Task: estimate the HSE06 + SOC result for electrons in Y6TeO12 [R-3].
Answer: S (600 K, doping 1e+18 cm⁻³) -560 μV K⁻¹, S (600 K, doping 1e+19 cm⁻³) -363 μV K⁻¹, S (600 K, doping 1e+20 cm⁻³) -179 μV K⁻¹ and S (600 K, doping 1e+21 cm⁻³) -55 μV K⁻¹

Q: What does r2SCAN + SOC give for mobile holes (h⁺) in Sr₂SeO₄F₂ [C2/c, no. 15]?
A: The S (600 K, doping 1e+18 cm⁻³) is 727 μV K⁻¹, the S (600 K, doping 1e+19 cm⁻³) is 529 μV K⁻¹, the S (600 K, doping 1e+20 cm⁻³) is 331 μV K⁻¹ and the S (600 K, doping 1e+21 cm⁻³) is 133 μV K⁻¹.

Task: estimate the HSE06 + SOC result for n-type carriers in C₄H₇N₈NaO₃ [P1̄, no. 2].
Answer: S (600 K, doping 1e+18 cm⁻³) -730 μV K⁻¹, S (600 K, doping 1e+19 cm⁻³) -531 μV K⁻¹, S (600 K, doping 1e+20 cm⁻³) -333 μV K⁻¹ and S (600 K, doping 1e+21 cm⁻³) -138 μV K⁻¹

Task: estimate the HSE06 + SOC result for n-type carriers in barium strontium indium arsenide (Ba₂SrIn₂As₄) [C2/m, no. 12].
Answer: S (600 K, doping 1e+18 cm⁻³) -544 μV K⁻¹, S (600 K, doping 1e+19 cm⁻³) -351 μV K⁻¹, S (600 K, doping 1e+20 cm⁻³) -175 μV K⁻¹ and S (600 K, doping 1e+21 cm⁻³) -28 μV K⁻¹

Task: estimate the r2SCAN + SOC result for mobile holes (h⁺) in silver magnesium gallium selenide (AgMg₂GaSe₄) [I4̄2m, no. 121].
Answer: S (600 K, doping 1e+18 cm⁻³) 758 μV K⁻¹, S (600 K, doping 1e+19 cm⁻³) 560 μV K⁻¹, S (600 K, doping 1e+20 cm⁻³) 364 μV K⁻¹ and S (600 K, doping 1e+21 cm⁻³) 178 μV K⁻¹

Q: What does HSE06 + SOC give for mobile holes (h⁺) in tetragonal barium magnesium disilicate (remark: The holes are so heavy that they may hop rather than move in bands, which the calculation assumes)?
A: The S (600 K, doping 1e+18 cm⁻³) is 823 μV K⁻¹, the S (600 K, doping 1e+19 cm⁻³) is 624 μV K⁻¹, the S (600 K, doping 1e+20 cm⁻³) is 426 μV K⁻¹ and the S (600 K, doping 1e+21 cm⁻³) is 227 μV K⁻¹.

Q: What does r2SCAN + SOC give for mobile holes (h⁺) in Zn₂CsHP₂O₈ [Cmce, no. 64] (remark: The holes are so heavy that they may hop rather than move in bands, which the calculation assumes)?
A: The S (600 K, doping 1e+18 cm⁻³) is 800 μV K⁻¹, the S (600 K, doping 1e+19 cm⁻³) is 602 μV K⁻¹, the S (600 K, doping 1e+20 cm⁻³) is 404 μV K⁻¹ and the S (600 K, doping 1e+21 cm⁻³) is 207 μV K⁻¹.

Task: estimate the HSE06 + SOC result for n-type carriers in CaAl₂O₄ (monocalcium aluminate) [P6₃, no. 173].
Answer: S (600 K, doping 1e+18 cm⁻³) -477 μV K⁻¹, S (600 K, doping 1e+19 cm⁻³) -282 μV K⁻¹ and S (600 K, doping 1e+20 cm⁻³) -112 μV K⁻¹

Q: What does r2SCAN + SOC give for electrons in Li6UO6 [R-3m] (remark: The electrons are so heavy that they may hop rather than move in bands, which the calculation assumes)?
A: The S (600 K, doping 1e+18 cm⁻³) is -814 μV K⁻¹, the S (600 K, doping 1e+19 cm⁻³) is -615 μV K⁻¹, the S (600 K, doping 1e+20 cm⁻³) is -416 μV K⁻¹ and the S (600 K, doping 1e+21 cm⁻³) is -212 μV K⁻¹.

Task: estimate the r2SCAN + SOC result for n-type carriers in SiS (silicon monosulfide) [Cmc2₁, no. 36] (remark: The undoped crystal's own electrons and holes change the coefficient by 10 μV/K or more up to 10¹⁹ per cm³ at 600 K and up to 10¹⁹ at 900 K, and the second set's often at heavier doping and lower temperature too. Those values hang on the gap, and on giving electrons and holes the same relaxation time. r2SCAN usually makes a gap too narrow. HSE06 gives these bands a gap of 0.83 eV).
Answer: S (600 K, doping 1e+18 cm⁻³) -198 μV K⁻¹, S (600 K, doping 1e+19 cm⁻³) -313 μV K⁻¹ and S (600 K, doping 1e+20 cm⁻³) -150 μV K⁻¹

Task: estimate the HSE06 + SOC result for mobile holes (h⁺) in MgTe₂O₅ [Pbcn, no. 60].
Answer: S (600 K, doping 1e+18 cm⁻³) 547 μV K⁻¹, S (600 K, doping 1e+19 cm⁻³) 350 μV K⁻¹, S (600 K, doping 1e+20 cm⁻³) 166 μV K⁻¹ and S (600 K, doping 1e+21 cm⁻³) 47 μV K⁻¹

Task: estimate the HSE06 + SOC result for n-type carriers in silver zinc indium telluride (AgZn₂InTe₄) [I4̄2m, no. 121].
Answer: S (600 K, doping 1e+18 cm⁻³) -303 μV K⁻¹, S (600 K, doping 1e+19 cm⁻³) -132 μV K⁻¹ and S (600 K, doping 1e+20 cm⁻³) -59 μV K⁻¹